Formula; Symmetry; System; Method; Remark; Result
amorphous InGaZnO_x (In/Ga/Zn molar ratio 1/1/4); -; metal atom (of those within 4 Å) whose 1s level changes most at interstitial H (charge +1); r2SCAN ΔSCF; "not checked against measurements; a learned potential made the glass; most sites include a lasting rearrangement of the glass"; 1-sigma scatter of the In 3d core-electron binding energy shift (ΔCEBE) across 5 sites where the atom concerned is indium 0.29 eV
wurtzite AlN; P63mc; Ge on Al's site next to S on N's site, charge +1, spin 1/2, about Cs symmetry, nucleus: N with 3 Al at 1.89 to 1.91 Å and 1 Ge at 1.91 Å, 1.91 Å from the atom with the most spin; DFT-HSE06; this charge is never the stable one; "isotropic part of the nitrogen-14 hyperfine tensor 41.1 MHz; ¹⁴N anisotropic hyperfine constant b (A∥ = a + 2b) 4.48 MHz; ¹⁴N NQCC 1.74 MHz; η_EFG 0.28; spin density integrated over the atom's Voronoi cell 0.095 electrons; PAW-sphere s spin population of the atom 0.014 electrons"
gas-phase dissociation Co(acac)(C4H6)⁺ → Co(acac)⁺ + 1,3-C4H6; -; acac: acetylacetonato, ligand: butadiene; ωB97M-V//ωB97X-D3(BJ); "not checked against measurements; a ground state's spin is unsure"; ΔE_diss(0 K) 2.00 eV
baddeleyite (ZrO₂); -; Al–Cl complex (AlZr–ClO), charge -1, spin 1/2, on the O site with 3 Zr at a mean 2.09 Å, about C1 symmetry, nucleus: Zr with 7 O at 2.07 to 2.27 Å, 3.19 Å from the atom with the most spin; DFT-HSE06; not checked against measurements; "e²qQ/h (⁹¹Zr) -12.5 MHz; η_EFG 0.54"
gaseous SnMe3(vinyl); -; name: trimethyl(vinyl)tin; binary-encounter-Bethe (BEB) theory on G0W0 levels//ωB97X-D3(BJ); not checked against measurements; "rate coefficient for ionization by electron impact (Maxwell–Boltzmann distribution, k_BT_e = 2 eV) 5.5e-16 m³/s; rate coefficient for ionization by electron impact (Maxwell–Boltzmann distribution, k_BT_e = 3 eV) 4.4e-15 m³/s; rate coefficient for ionization by electron impact (Maxwell–Boltzmann distribution, k_BT_e = 5 eV) 2.8e-14 m³/s; rate coefficient for ionization by electron impact (Maxwell–Boltzmann distribution, k_BT_e = 10 eV) 1.4e-13 m³/s"
reaction Al(CH3CH(CH2)CH3)2(Me-amd)* → Al(CH3CH(CH2)CH3)2* + Me-amd* on Al/Cu-terminated θ-CuAl2(101); -; Me-amd: N,N'-dimethylacetamidinate; RPBE//rev-vdW-DF2; this method puts whole depositions too far uphill; reaction energy with each species adsorbed separately -0.22 eV
amorphous GeSe₂ network; -; reaction Ge-Se + NH3 → Ge-NH2 + H-Se of one molecule with one Ge-Se bond, at one 2.4 Å bond picked for a low transition state, with the attacked Ge bonded to 4 Se, and the leaving Se to 2 Ge at an angle of 79° to the bond, before the molecule comes; r2SCAN+rVV10; a learned potential made the glass; "partial charge of the attacked germanium from Bader analysis 0.99 e; atoms-in-molecules (AIM) net charge of the leaving selenium -0.50 e"
In on Si's site near the interface of amorphous SiO2 on amorphous InGaZnO4; -; 2.1 Å into the amorphous SiO2 from interface 1, at a site bonded to 4 O, Fermi level at the VBM of amorphous InGaZnO4, against tetragonal In and Si; DFT-r2SCAN; "one site in one model; includes a wider rearrangement of the stack; not converged with the cell's size; its depth differs with its charge; not checked against measurements"; formation energy (q = +1) 6.61 eV